melilite-type Na2LiBe2F7 by DFT (r2SCAN) -> electron effective mass 0.64 m_e
HoScS3 (space group Pnma) by DFT (r2SCAN) -> electron effective mass 1.20 m_e
C5H7AgO2 (space group P2_1/c) by r2SCAN+rVV10 -> electron effective mass 3.80 m_e
Cs3Cd2F7 (space group I4/mmm) by DFT (r2SCAN) -> electron effective mass 0.50 m_e
SrSnSe3 (space group Pnma) by r2SCAN+rVV10 -> electron effective mass 0.50 m_e
BaLa2S4 (space group Pnma) by r2SCAN+rVV10 -> electron effective mass 0.70 m_e
C16H12F5NO2 (space group P2_1) by r2SCAN+rVV10 -> electron effective mass 16.00 m_e
barium ruthenate (space group P3m1) by DFT (r2SCAN) -> electron effective mass 2.40 m_e
Cs7NbIn3As5 (space group P-1) by r2SCAN+rVV10 -> electron effective mass 2.00 m_e
CoSc7I12 (space group R-3) by r2SCAN+rVV10 -> electron effective mass 5.70 m_e
BaSrAs2 (space group P-62m) by r2SCAN+rVV10 -> electron effective mass 0.32 m_e
Ge4SiS6 (space group Cc) by r2SCAN+rVV10 -> electron effective mass 1.10 m_e